Computed values

Zr4NiRu in I422 by r2SCAN (remark: without LO-TO splitting) -> highest phonon wavenumber at q = 0 (without LO–TO splitting) 206 cm-1
MgCuTeF in P4/nmm by PET-MAD-S 1.6 (machine-learned potential) -> bulk modulus K 71 GPa
Al<sub>4</sub>PAs<sub>2</sub>Sb in Pmm2 by PBEsol (remark: doubtful) -> one-third of the trace of the high-frequency dielectric tensor 9.990, directionally averaged lattice thermal conductivity κ<sub>L</sub> at room temperature 27.94 W/mK, mean κ<sub>lat</sub> of the monoisotopic crystal at room temperature 28.20 W/mK, directionally averaged long-wavelength refractive index 3.161
InGa<sub>3</sub>As<sub>2</sub>Sb<sub>2</sub> in R3m, (11-20)-plane biaxial strain: +1.5% by r2SCAN (remark: without LO-TO splitting) -> highest phonon wavenumber at q = 0 (without LO–TO splitting) 245 cm-1
Sr<sub>4</sub>PBiO in I4mm by HSE06 -> volume 29 Å³/atom
ordered In<sub>0.5</sub>Ga<sub>0.5</sub>P in C2/m by r2SCAN -> volume 19 Å³/atom
WAg<sub>3</sub> in Pmmm by SCAN (remark: doubtful: it includes the strain energy of another functional's geometry) -> ΔH<sub>f</sub> 0.6 eV atom⁻¹
Ta3W2Rh in P4/mmm by r2SCAN+D3(BJ)-ATM -> calculated band gap E<sub>g</sub> 0.0 eV